Crystal & Case & Functional & Remark & Total EI cross section (10 eV) [Å²] & Total EI cross section (12 eV) [Å²] & Total EI cross section (15 eV) [Å²] & Total EI cross section (20 eV) [Å²] & Total EI cross section (30 eV) [Å²] & Total EI cross section (50 eV) [Å²] \\
\hline
gaseous InHEt2 & name: diethylhydridoindium & binary-encounter-Bethe (BEB) theory on Hartree-Fock orbitals with an ωB97M-V threshold & not checked against measurements & 0.253 & 0.931 & 2.42 & 5.98 & 10.9 & 15.1 \\
gaseous Si(NCO)3 & name: tris(isocyanato)silicon & binary-encounter-Bethe (BEB) theory on Hartree-Fock orbitals with an ωB97M-V threshold & not checked against measurements & 0.139 & 0.329 & 1.10 & 3.12 & 7.50 & 11.9 \\
gaseous WOBr2 & name: dibromooxotungsten & binary-encounter-Bethe (BEB) theory on Hartree-Fock orbitals with an ωB97M-V threshold & not checked against measurements; Hartree-Fock's electronic state may differ from DFT's; a ground state's spin is unsure & 0.0957 & 0.298 & 1.92 & 5.13 & 9.15 & 12.2 \\
gaseous WSCl & name: chlorosulfidotungsten & binary-encounter-Bethe (BEB) theory on Hartree-Fock orbitals with an ωB97M-V threshold & not checked against measurements; Hartree-Fock's electronic state may differ from DFT's & 0.106 & 0.566 & 2.34 & 5.30 & 8.77 & 11.2 \\
gaseous RhCl2Br & name: bromodichlororhodium & binary-encounter-Bethe (BEB) theory on Hartree-Fock orbitals with an ωB97M-V threshold & not checked against measurements; Hartree-Fock's electronic state may differ from DFT's; a ground state's spin is unsure & 0.000509 & 0.588 & 2.33 & 5.82 & 10.3 & 13.9 \\
gaseous GeMe(NMe2) & name: (dimethylamido)(methyl)germanium & binary-encounter-Bethe (BEB) theory on Hartree-Fock orbitals with an ωB97M-V threshold & not checked against measurements & 0.549 & 1.36 & 2.73 & 5.90 & 10.4 & 13.9 \\
gaseous BCl2(acac) & name: (acetylacetonato)dichloroborane & binary-encounter-Bethe (BEB) theory on Hartree-Fock orbitals with an ωB97M-V threshold & not checked against measurements & 0.0196 & 0.518 & 2.36 & 6.41 & 13.0 & 19.0 \\
gaseous PI & name: phosphorus monoiodide & binary-encounter-Bethe (BEB) theory on Hartree-Fock orbitals with an ωB97M-V threshold & not checked against measurements & 0.380 & 1.20 & 3.02 & 5.35 & 7.89 & 9.19 \\
gaseous MoPhCl5 & name: pentachloro(phenyl)molybdenum & binary-encounter-Bethe (BEB) theory on Hartree-Fock orbitals with an ωB97M-V threshold & not checked against measurements; Hartree-Fock's electronic state may differ from DFT's & 0.147 & 0.882 & 3.80 & 10.7 & 20.5 & 28.9 \\
gaseous CF3CO & name: trifluoroacetyl radical & binary-encounter-Bethe (BEB) theory on Hartree-Fock orbitals with an ωB97M-V threshold & not checked against measurements & 2.3e-06 & 0.0889 & 0.218 & 0.666 & 2.54 & 4.94 \\
gaseous Ga(NCO)2 & name: bis(isocyanato)gallium & binary-encounter-Bethe (BEB) theory on Hartree-Fock orbitals with an ωB97M-V threshold & not checked against measurements & 0.0659 & 0.223 & 1.00 & 2.64 & 5.88 & 9.03 \\
gaseous SeCl(SH) & name: chloro(sulfanyl)selenium & binary-encounter-Bethe (BEB) theory on Hartree-Fock orbitals with an ωB97M-V threshold & not checked against measurements & 0.139 & 0.702 & 2.17 & 4.95 & 8.33 & 10.8 \\
gaseous ZrF3(NMe2) & name: (dimethylamido)trifluorozirconium & binary-encounter-Bethe (BEB) theory on Hartree-Fock orbitals with an ωB97M-V threshold & not checked against measurements; Hartree-Fock's electronic state may differ from DFT's & 0.125 & 0.416 & 0.922 & 2.88 & 7.02 & 11.2 \\
gaseous AsH2(SiH3) & name: (silyl)arsine & binary-encounter-Bethe (BEB) theory on Hartree-Fock orbitals with an ωB97M-V threshold & not checked against measurements & 0.0647 & 0.552 & 1.94 & 4.39 & 7.43 & 9.19 \\
gaseous Al(hfac) & name: (hexafluoroacetylacetonato)aluminium & binary-encounter-Bethe (BEB) theory on Hartree-Fock orbitals with an ωB97M-V threshold & not checked against measurements & 0.502 & 1.18 & 2.20 & 4.03 & 8.80 & 14.2 \\
gaseous CrO(OH) & name: hydroxooxochromium & binary-encounter-Bethe (BEB) theory on Hartree-Fock orbitals with an ωB97M-V threshold & not checked against measurements; its ionization threshold is unsure; Hartree-Fock's electronic state may differ from DFT's & 0.0489 & 0.152 & 0.546 & 1.70 & 3.52 & 5.29 \\